First-principles data

Task: estimate the DFT (PBEsol) result for atomic oxygen adsorbed on the (110) surface of W (tungsten) (No. 229) (O adsorbed at the step and coordinated to 2 W in the edge row and 1 W in the terrace, on unreconstructed stepped (5 4 -1) with 11.6 Å terraces and steps parallel to [1-11], one O every 8.2 Å along the step) (remark: not checked against measurements; on a coarse k-mesh; may be a saddle).
Answer: relative energy ΔE with respect to the preferred site at the step 0.26 eV